PET-OMAD-S (machine-learned potential) predicts that Au3 Sr1 Zn2 [P6/mmm, hexagonal] has a bulk modulus K of 89 GPa.
DFT (PBEsol) predicts that Bi2 In1 Ni2 Sn1 [P42/mcm, tetragonal] has a bulk modulus K of 85 GPa.